DFT results

## Sr2NiO3Cl(100) surface (P4/nmm, #129), 9.5 Å thick
r²SCAN results
density of states N(E) averaged over approximately EF ± 0.2 eV: 0.160 states/eV per atom
spin polarisation in the vicinity of the Fermi level: 66.37 %
largest on-site spin moment: 0.999 μ_B

## NbCrTe5 (P21/m), (001) surface, 20.1 Å film
GGA-PBEsol results
density of states N(E) averaged over approximately EF ± 0.2 eV: 0.315 states/eV per atom
spin polarisation in the vicinity of the Fermi level: 45.36 %
largest on-site spin moment: 2.965 μ_B

## MnGaGe(001) surface (I4/mmm, #139), 11.5 Å thick
r²SCAN results
density of states N(E) averaged over approximately EF ± 0.2 eV: 0.405 states/eV per atom
spin polarisation in the vicinity of the Fermi level: -14.37 %
largest on-site spin moment: 3.594 μ_B

## AgCu5 (Amm2), (110) surface, 6.7 Å film
HSE results
density of states N(E) averaged over approximately EF ± 0.2 eV: 0.262 states/eV per atom

## L12 CrPt3(311) surface (Pm-3m, #221), 4.7 Å thick
r²SCAN results
density of states N(E) averaged over approximately EF ± 0.2 eV: 0.994 states/eV per atom
spin polarisation in the vicinity of the Fermi level: 47.41 %
largest on-site spin moment: 3.282 μ_B

## ZrTiGeSi3 (C2)
GGA-PBEsol results
density of states N(E) averaged over approximately EF ± 0.2 eV: 0.356 states/eV per atom

## NpPd2Ge2(100) surface (I4/mmm, #139), 6.2 Å thick
r²SCAN results
density of states N(E) averaged over approximately EF ± 0.2 eV: 0.575 states/eV per atom
spin polarisation in the vicinity of the Fermi level: 14.35 %
largest on-site spin moment: 4.133 μ_B

## Mg4PtPdGe2(11-20) surface (P-6m2, #187), 8.8 Å thick
r²SCAN results
density of states N(E) averaged over approximately EF ± 0.2 eV: 0.203 states/eV per atom

## Ta2Ru(110) surface (P4/mmm, #123), 9.0 Å thick
LDA results
density of states N(E) averaged over approximately EF ± 0.2 eV: 0.948 states/eV per atom

## Zr3W3N4 (C2), (100) surface, 11.8 Å film
r2SCAN+SOC results
density of states N(E) averaged over approximately EF ± 0.2 eV: 0.433 states/eV per atom

## MgZrPtAg (F-43m), (110) surface, 7.0 Å film
HSE results
density of states N(E) averaged over approximately EF ± 0.2 eV: 0.513 states/eV per atom

## Mo2GaC MAX phase(10-10) surface (P63/mmc, #194), 13.1 Å thick
GGA-PBEsol results
density of states N(E) averaged over approximately EF ± 0.2 eV: 0.787 states/eV per atom